Simulation summary

We ran r2SCAN meta-GGA on an O atom (bonded to 2 In and 1 Ga; 3.82 Å from the defect) at an O vacancy holding two H (charge +2; as one H on metal and a hydroxyl; the missing O was bonded to 1 In, 1 Ga and 1 Zn; nearest metals Zn at 1.9 Å, In at 2.1 Å, Ga at 2.7 Å, Zn at 3.4 Å and Zn at 3.4 Å) in InGaZnO4 in a low-density amorphous state at 5.53 g/cm³ (remark: not checked against measurements; a learned potential made the glass; without the cell's charged background, about 0.2 eV higher per unit of positive charge; with the core hole its sign may differ) and found that its initial-state contribution to the O 1s binding energy shift from the average over O atoms in the defect-free film is 0.18 eV and its O 1s BE shift (initial state only, same atom, defective minus pristine) is 0.22 eV.